clean (0001)-oriented α-Al₂O₃ surface, S atom (in SH; bonded to H, and to Al of the surface) of reacted H2S (split into SH (on Al) and H (on O)), coverage 0.73 per nm² by PBEsol ΔSCF on r2SCAN+rVV10 geometries (remark: not checked against measurements; other products may be lower) -> XPS chemical shift of S 2p3/2 vs. S bonded to 2 H in H₂S(g) -3.17 eV
α-cristobalite SiO2(101) with 4.9 single silanols per nm², S atom (bonded to O and Si of the surface) of adsorbed atomic S, coverage 0.61 per nm² by PBEsol ΔSCF on r2SCAN+rVV10 geometries (remark: not checked against measurements; at best metastable, as a reacted form is lower; a bond of the surface opens) -> XPS chemical shift of S 2p3/2 vs. S bonded to 2 H in H₂S(g) -0.70 eV